Simulation summary

| crystal | space group | system | method | remark | result |
|---|---|---|---|---|---|
| gas-phase dissociation HfBr(NMe2)2⁺ → Hf(NMe2)2⁺ + Br | - | - | ωB97M-V//ωB97X-D3(BJ) | not checked against measurements | dissociation energy at 0 K 4.31 eV |
| pristine W(110) | - | C atom (bonded to 2 H and 2 C; one of 2 alike) of intact adsorbed 3-hexyne, coverage 0.88 per nm² | r²SCAN ΔSCF on r²SCAN+rVV10 geometries | not checked against measurements | core-level C 1s binding-energy shift (relative to C bonded to 2 H and 2 C in gaseous hexyne, after adding the adsorbate-free surface's work function) -1.50 eV; initial-state part of the C 1s shift (relative to C bonded to 2 H and 2 C in gaseous hexyne, after adding the adsorbate-free surface's work function) 1.26 eV; final-state (screening) part of the C 1s shift (relative to C bonded to 2 H and 2 C in gaseous hexyne, after adding the adsorbate-free surface's work function) -2.76 eV |
| amorphous phase of In-Ga-Zn-O with 1:1:4 cation stoichiometry | - | Zn atom (bonded to 4 O at 1.93 to 2.01 Å) (the higher in coupling of 2 such), defect-free, quenched sample 1 | r2SCAN | such values missed their lab check; a learned potential made the glass | quadrupole coupling C_Q of ⁶⁷Zn 16.6 MHz; field-gradient asymmetry η 0.85 |
| the gas-phase dissociative electron attachment e⁻ + MoFCl2 → MoCl2 + F⁻ | - | - | CCSD(T)//ωB97X-D3(BJ) | not checked against measurements | thermochemical threshold energy at 0 K 1.86 eV |
| cubic CdS | F4̄3m, cubic | substitutional As on the S site (AsS) | DD-RSH-CAM | - | distance from the As atom to its nearest neighbour, S (charge +5) 2.24 Å; displacement of the As atom from the lattice site (charge +5) 2.24 Å; distance from the As atom to its nearest neighbour, S (charge +3) 2.27 Å; displacement of the As atom from the lattice site (charge +3) 1.69 Å; distance from the As atom to its nearest neighbour, S (charge +1) 2.33 Å; displacement of the As atom from the lattice site (charge +1) 0.71 Å |
| adsorbed H₂S on clean CoSi₂(111) with a Si–Co–Si triple layer as the outermost layer | - | coverage 0.91 per nm², intact | RPBE | not checked against measurements; at best metastable, as a reacted form is lower in r2SCAN+rVV10 | adsorption energy (negative if bound) -0.19 eV |
| the gas-phase dissociative ionization e⁻ + MeNH2 → CH3⁺ + NH2 + 2 e⁻ | - | parent molecule: methylamine | ωB97M-V//ωB97X-D3(BJ) | - | thermochemical threshold energy at 0 K 13.32 eV |
| baddeleyite-type HfO₂ | - | substitutional P on the Hf site (PHf), charge -1, atom: P with 3 O at 1.65 to 1.70 Å, part of the defect | r2SCAN | - | Bader charge of P (ground state) 2.27 e |
| bare diamond(100), with symmetric dimers (2×1) | - | removal of one surface atom as C(g), 1.01 nm² cell | rev-vdW-DF2//r²SCAN+rVV10 | not checked against measurements; an upper bound; its electronic state is in doubt; r2SCAN+rVV10's magnetism here may be an artefact | removal energy (at the easiest site found, with any ligands taken from the surface) 10.45 eV |
| glassy InGaZnO₄ | - | O atom (bonded to 2 In, 1 Ga and 1 Zn at 1.91 to 2.41 Å), defect-free, quenched sample 3 | r2SCAN | such values missed their lab check; a learned potential made the glass | quadrupole coupling C_Q of ¹⁷O -2.24 MHz; field-gradient asymmetry η 0.73 |
| B4C | Cm | interstitial Ti | HSE06 | - | distance from the Ti atom to its nearest neighbour, C (charge +4) 1.90 Å; distance from the Ti atom to its nearest neighbour, B (charge +3) 2.07 Å; distance from the Ti atom to its nearest neighbour, B (charge +2) 2.01 Å; distance from the Ti atom to its nearest neighbour, C (charge +1) 1.99 Å; distance from the Ti atom to its nearest neighbour, B (charge 0) 1.94 Å; distance from the Ti atom to its nearest neighbour, B (charge -1) 1.95 Å |
| amorphous TiO2 with 4.1 OH per nm² | - | reaction O-H* + Ru(tmm)(CO)3 → O-Ru(CO)3(tmm·H)* (Ru(tmm)(CO)3 = tricarbonyl(trimethylenemethane)ruthenium) at a full inhibitor layer of aniline (bound by aniline + OH* → C6H6N* + H2O; 2.7 per nm²), less one molecule per cell,, 1.46 nm² cell, gas at 10 Pa | transition-state theory on rev-vdW-DF2//r²SCAN+rVV10 | not checked against measurements; an unconfirmed saddle; one patch of a glass that a learned potential made; with estimated vibrations | Arrhenius activation energy of the reaction from the adsorbed state (250 °C) 0.99 eV; log10 of the rate constant of the reaction from the adsorbed state in s⁻¹ (250 °C) 3.2; log10 of the reverse rate constant in s⁻¹ (250 °C) 2.8; log10 of the forward rate per site in s⁻¹, ignoring the reverse reaction (250 °C) -5.0 |